Crystal	Space group	System	Method	Remark	Calculated energy gap [eV]	experimental value
TiCuAl	No. 187	(11$\bar{2}$0) slab, film thickness 6.3 Å	HSEsol	-	0.0	-
monoclinic CsRbS4Sb2	C2	(100) slab, 19.7 Å thick layer	vdW-DF-C09	-	1.8	-
Ba$_{4}$As$_{2}$O	No. 107	(100) slab, film thickness 5.1 Å	N12-SX	-	1.1	-
WRh	No. 123	(101) slab, film thickness 8.9 Å	DFT-PBEsol	-	0.0	bulk WRh (phase not stated): band gap = 0 eV (a metal, no gap)
NiCo$_{2}$Pd	No. 156	-	DFT-HSE06	-	0.0	-
Ta$_{2}$TiCr$_{3}$P$_{3}$	No. 38	-	optB88-vdW	-	0.0	-
Sr$_{3}$AgIn	-	film, in (001) orientation,, ~11 Å thick ({110} of the parent tetragonal lattice), outermost In replaced by Tl	HISS	-	0.0	-
LaCoNiAs$_{2}$	No. 119	(100) slab, film thickness 6.1 Å	HISS	-	0.0	-
LaY$_{4}$Au$_{5}$	No. 123	-	DFT-PBEsol	-	0.0	-
Ba$_{2}$Bi$_{2}$O$_{2}$Te$_{3}$	No. 12	-	DFT-r2SCAN	-	1.5	-
CsAcSSe	No. 160	(11$\bar{2}$0) slab, film thickness 8.9 Å	DFT-PBEsol	-	2.3	-
In2AlAs3	P63mc	(10-10) surface, 10.9 Å film	DFT-HSE06	-	1.4	-
neptunyl fluoride (NpO$_{2}$F$_{2}$)	No. 166	two-dimensional crystal, 3L	LDA+U	doubtful	0.0	-
Fe$_{3}$As	No. 194	(0001) slab, film thickness 8.4 Å	PBEsol+DMFT	-	0.0	-
InGeTe$_{3}$	No. 162	-	DFT-HSE06	-	0.9	-
Sc$_{2}$RuCo	No. 225	-	HSE12s	-	0.0	-